the reaction Ta((CH3)3CNH)(NH2)* + H* → Ta(NH2)* + (CH3)3CNH2* on N-terminated ε-TaN(10-11) by rev-vdW-DF2 -> Ta-N distance in the transition state (breaking bond) 2.56 Å, N-H distance in the transition state (forming bond) 1.25 Å, magnitude of the transition state's imaginary frequency (rigid slab) 1042 cm-1, net Bader charge on the adsorbate in the transition state -0.15 e, zero-point correction to the forward barrier -0.04 eV
reaction Ta((CH3)3CN)(N(CH3)2)* → Ta(N(CH3)2)* + (CH3)3CN* on Si-terminated TaSi2(10-12) by rev-vdW-DF2 -> Ta-N distance in the transition state (breaking bond) 3.22 Å, magnitude of the transition state's imaginary frequency (rigid slab) 37 cm-1, net Bader charge on the adsorbate in the transition state -0.61 e, zero-point correction to the forward barrier -0.03 eV